Computed values

## CsAuSn₁₅Te₁₅ (space group P1, No. 1)
r²SCAN results
bulk elastic modulus: 21 GPa

## GeSi₃ (space group Pmma, No. 51)
r2SCAN+rVV10 results
calculated bandgap: 0.50 eV